DFT results

InNb2Hf2 in I4/mmm, point defect Ag_In, site fraction 1/5
functional: HISS
density of states within about 0.4 eV of the Fermi energy: 0.711 states/eV per atom

ordered GaSe0.75S0.25 in Cm, sheet, 2-layer stack
functional: r2SCAN+D3(BJ)
mean NN distance: 2.406 Å
z_max − z_min of the atomic positions: 12.80 Å
mean interlayer distance: 8.001 Å

SnIn2Ni6Sb(11-20) surface in P-6m2, slab thickness = 4.1 Å
functional: DFT (LDA)
remark: doubtful: it includes the strain energy of another functional's geometry
specific surface energy: 1.34 J/m²

Hf6CuTe2, (10-10) film, about 13 Å thick (on the ordered crystal's own axes), with Sn for the outermost Hf
functional: DFT-PBEsol
mean NN distance: 2.737 Å
z_max − z_min of the atomic positions: 11.44 Å
minimum distance d_min from a substitution site to any atom in the rest of the slab: 2.748 Å

ordered Hf0.75Zr0.25Cl2 in Cm
functional: DFT (LDA)
remark: doubtful
me*: 0.52 mₑ

Mn2Fe3Pd in C2/m
functional: DFT-PBEsol
remark: doubtful; without LO-TO splitting
highest-frequency Γ mode without LO–TO splitting: 264 cm⁻¹

GaZn2Au in P4/mmm
functional: vdW-DF2
remark: doubtful: it relaxed to a cell whose proportions differ from the given one's by over 8%
density of states within about 0.2 eV of the Fermi energy: 0.345 states/eV per atom
mean Fermi speed: 9.164 10⁵ m/s

AlPdCu5La2 in Cm
functional: PET-OMat-S (machine-learned potential)
average volume per atom: 18.0 Å³ per atom

ZnSr2PAs, (100) film, film thickness ~14 Å, plane indexed on the ordered lattice, Bi replacing the outermost P atoms
functional: DFT-PBEsol
mean NN distance: 2.703 Å
z_max − z_min of the atomic positions: 13.84 Å
minimum distance d_min from a substitution site to any atom in the rest of the slab: 2.710 Å

GaCu4P10 in R3m, point defect v_Cu× (6-fold site), 30 atoms/cell
functional: hybrid DFT (HSE06)
density of states within about 0.4 eV of the Fermi energy: 0.304 states/eV per atom

SnSrGeO5 in C2/c, point defect Si_Sn, site fraction 1/4
functional: RS-DDH+SOC
calculated largest gap near EF: 5.369 eV
calculated E_LUMO − E_HOMO: 5.369 eV

V2TaN(0 0 1) surface in C2/m, slab thickness = 5.6 Å
functional: DFT (r2SCAN)
remark: doubtful
work function φ: 3.68 eV

VNbTa6C4 in P3m1, neutral vanadium-on-niobium antisite defect, 48 atoms/cell
functional: hybrid DFT (HSE06)
calculated E_LUMO − E_HOMO: 0.000 eV

AlFe2(0 0 1) surface in I4_1/amd, slab thickness = 22.3 Å
functional: MEAM (force field)
specific surface energy: 1.82 J/m²

CuNi2W(1 1 0) surface in P4/mmm, slab thickness = 7.5 Å
functional: r2SCAN+rVV10
remark: doubtful: it includes the strain energy of another functional's geometry
specific surface energy: 2.97 J/m²

BNbO4(1 1 0) surface in F-43m, slab thickness = 5.4 Å
functional: HISS+SOC
valence band maximum below the vacuum level: 6.57 eV

AlAuTi, (11-20) film, thickness ≈ 9 Å, In substituted for the outermost Al
functional: DFT-PBEsol
work function φ: 4.56 eV

CsHPtF6 in C2, neutral F interstitial, 36-atom cell
functional: DFT-PBEsol
total spin moment ms of the cell: 1 μ_B
maximum local spin moment: 0.213 μ_B

Bi3Zn2Ba4Sb in Cm
functional: hybrid DFT (HSE06)
energy of mixing ΔE_mix (reference states: Ba2ZnBi2 and Ba2ZnSb2, both in space group Cmc21): 0.277 meV per atom

Al3CuZr3Si2(10-10) surface in P-62m, slab thickness = 11.6 Å
functional: DFT (r2SCAN)
work function φ: 3.52 eV

AlZn2Mg2(1 0 0) surface in P4/mbm, slab thickness = 9.9 Å
functional: HSEsol
work function φ: 3.59 eV

TiVLiSe4(0 1 0) surface in Cm, slab thickness = 3.5 Å
functional: HISS
remark: doubtful: this k-mesh is coarse for a metal
valence band maximum below the vacuum level: 6.78 eV

Sr2SeBr2 in R-3m, sheet, 3-layer stack
functional: DFT (r2SCAN)
valence band maximum below the vacuum level: 7.01 eV

ScAs3S6 in P21/m, O substituting for S (site 2 of 6), 1 in 24
functional: MACE-MPA-0+D3(BJ) (machine-learned potential)
energy of substitution: -1.20 eV

Al2Hf2Si2C5 in R3m, point defect Al_Hf× (6-fold site), 44-atom supercell, referenced to the pure elements
functional: DFT (r2SCAN)
E_form: 2.93 eV

GaAl3As2Sb2 in R3m
functional: hybrid DFT (HSE06)
calculated largest gap near EF: 0.533 eV
calculated E_LUMO − E_HOMO: 0.533 eV

AgBa2LiP2(11-20) surface in P-6m2, slab thickness = 4.4 Å
functional: DFT (r2SCAN)
specific surface energy: 0.63 J/m²

Na2CaZn2O4 in C2/m, neutral Li interstitial, 27-atom cell, from the pure elements
functional: hybrid DFT (HSE06)
remark: doubtful: it includes the strain energy of another functional's geometry
E_form: 0.66 eV

Ta4Pb4SeS7 in Cm
functional: DFT (r2SCAN)
average bond length from Se to its 3 closest atoms: 2.588 Å
average bond length from S to its 3 closest atoms: 2.477 Å

GeSe2 in I-42d, neutral Se vacancy, 30-atom cell, Ge-rich
functional: hybrid DFT (HSE06)
remark: doubtful: it includes the strain energy of another functional's geometry
E_form: 1.02 eV

strontium pyrotantalate in Cmcm
functional: rev-vdW-DF2
calculated largest gap near EF: 3.007 eV
calculated E_LUMO − E_HOMO: 3.007 eV
experimental value: band gap 4.6 eV (powder)

Cr3W, (110) film, thickness ≈ 8 Å
functional: DFT (LDA)
density of states within about 0.2 eV of the Fermi energy: 1.042 states/eV per atom